Calculations on Zn3Ag3Mg (P6_3/m, #176) with HSE yield a theoretical energy band gap of 0.0 eV.

Calculations on Al at the Zn position in GaZn2LiS4 (I-42m, #121) (1 in 8) with PET-MAD-S 1.6 (machine-learned potential) yield a substitution energy of -0.2 eV.

Calculations on the (001) face of ordered Sc0.75In0.25N (Pmmn, #59) (12.7 Å film) with r²SCAN+D3(BJ)-ATM+SOC yield a specific surface energy of 2.2 J/m^2.

With mBJ, we obtain for Bi at the Zn position in AlGaZnS4 (I-4, #82) (1 in 5) a theoretical width of the largest electronic gap close to EF of 2.054 eV and a theoretical energy of the lowest unoccupied state relative to the highest occupied state of 0.993 eV.

Calculations on the (110) face of RhIr2La4 (C2/m, #12) (12.2 Å film) with PET-OMat-S (machine-learned potential) yield a specific surface energy of 0.8 J/m^2.

Calculations on Mg substituting for Fe in RbFeS2 (Immm) (1 in 8) with DSH yield a theoretical width of the largest electronic gap close to EF of 2.696 eV, a theoretical energy of the lowest unoccupied state relative to the highest occupied state of 0.618 eV, a net spin magnetization integrated over the cell of 4 Bohr magnetons and a maximum local spin moment of 4.135 Bohr magnetons.

Calculations on a (110) film of Zr2MnRh (about 11 Å thick, with Ti for the outermost Mn) with GGA-PBEsol yield a magnetic moment of 0.1 μB/atom.

With HSE06+D3, we obtain for a nanosheet of CdAt2 (R-3m, #166) (3 layers) an electron affinity of 3.9 eV.

Calculations on CoCrTi2 (Fm-3m, #225) with vdW-DF-C09 yield a magnetic moment of 0.1 μB/atom.

With DFT-LDA, we obtain for Ag2CsBr3 (Cmcm, #63) a theoretical width of the largest electronic gap close to EF of 1.968 eV and a theoretical energy of the lowest unoccupied state relative to the highest occupied state of 1.968 eV.

Calculations on B4PAsSb2 (R3m, #160) with HSE yield a cell length a of 6.061 angstrom, a unit cell dimension b of 3.499 angstrom, a c of 11.64 angstrom, a ρ_calc of 5.364 g/cm^3, a nearest-neighbor distance averaged over all atoms of 2.070 angstrom and an average distance d_avg from Sb to the 4 nearest atoms of 2.208 angstrom.

With HISS, we obtain for Ta9As2Te16 (P1, #1) (far pair) (remark: doubtful: it includes the strain energy of another functional's geometry) an E_int of the pair (< 0 for attraction) of 0.205 eV.

Calculations on Mn3Zr3Ge2Si (P-62m, #189) with GGA-PBEsol yield a magnetic moment of 0.7 μB/atom.

Calculations on the (010) surface of V9Cu (Cmmm) (7.9 Å film) with HSE03 yield an electron work function of 4.6 eV.

With r²SCAN, we obtain for F at the O position (site 3 of 3) in CrLa2O6 (C2/c, #15) (1 in 24) a net spin magnetization integrated over the cell of 1 Bohr magnetons and a maximum local spin moment of 0.787 Bohr magnetons.

With r²SCAN, we obtain for Ni2Cu3Ag4 (C2/m, #12) a ρ_calc of 9.880 g/cm^3, a nearest-neighbor distance averaged over all atoms of 2.540 angstrom, a cell length a of 9.519 angstrom, a unit cell dimension b of 2.823 angstrom, a c of 9.896 angstrom and a conventional unit cell angle β of 110.8 degrees.